We ran MACE-MPA-0 (machine-learned potential) on Ga₄InN₃As₂ (space group R3m) and found that its formation energy from the elements is -0.1 eV atom⁻¹.
We ran rSCAN on Cu3Al (space group I4/mmm) and found that its N(E) within ~0.2 eV of EF is 0.299 states/eV per atom and its ⟨vF⟩ is 10.18 10⁵ m/s.
When GdLaON (space group P2/m) is calculated with SevenNet-l3i5 (machine-learned potential), the formation energy from the elements is -2.2 eV atom⁻¹.
We ran PBEsol+SOC on AlAu₂Ce (space group Fm3̄m) (in the unit cell of CeAu₂In) (remark: doubtful: the average over energy may be far from the value at the Fermi level itself, and can even change the other way) and found that its N(E) within ~0.2 eV of EF is 1.674 states/eV per atom.
We ran r2SCAN on TlCdSbTe (space group R3m) and found that its N(E) within ~0.2 eV of EF is 0.031 states/eV per atom.
When Cr3Si-type RhNb₃ (-1% uniaxial deformation along [110]) is calculated with HSE06, the N(E) within ~0.2 eV of EF is 0.390 states/eV per atom, the ΔE vs. the undeformed cell is 1.238 meV/atom and the tension-positive uniaxial stress is -2.405 GPa.
We ran HSE06 on Na₂K₂SeTe (space group P4mm) and found that its calculated minimum vertical band gap is 2.745 eV.
We ran PBEsol on AlPt₂Hf₂Sb (space group I4̄2d) and found that its formation energy from the elements is -1.0 eV atom⁻¹.
We ran LAK on PtMoZr₂ (space group Fm3̄m) and found that its N(E) within ~0.2 eV of EF is 0.360 states/eV per atom and its ⟨vF⟩ is 4.084 10⁵ m/s.
When Rh3Pt (space group Cmmm) is calculated with r2SCAN, the calculated energy gap is 0.0 eV.
We ran SevenNet-l3i5 (machine-learned potential) on Au₂V₃ (space group I4/mmm) (remark: doubtful: it relaxed to a cell whose proportions differ from the given one's by over 8%) and found that its Hill-averaged shear modulus GH is 40.56 GPa, its Young's modulus (Voigt–Reuss–Hill average) is 113.6 GPa, its c11 is 224.7 GPa, its c12 is 174.2 GPa, its c13 is 176.9 GPa and its c33 is 205.7 GPa.
We ran PBEsol on FeIr3 (space group P4/mmm) and found that its length of lattice vector a is 3.769 Å, its c lattice constant is 3.763 Å, its mass density is 19.65 g cm⁻³ and its avg. NN distance rNN is 2.663 Å. Measurements on FeIr3 (chengdeite, Pm-3m) find a density of 19.3 g/cm³ (X-ray density).